## uncovered (111) face of copper, surface Cu atom (bonded to 9 Cu, and to Cl and W of the adsorbate; 0.1 Å above the adsorbate-free surface's top heavy atom; one of 3 alike) beside the adsorbed product of the step WCl5 → WCl4* + Cl*, 1.14 nm⁻² coverage
r²SCAN+rVV10 results
remark: may be in another magnetic state; the product may have lower forms
minimum Cu–Cu bond length: 2.47 Å
longest Cu-Cu bond distance: 2.64 Å
Cu–Cl bond length to the adsorbate: 2.44 Å
Cu–W bond length to the adsorbate: 3.05 Å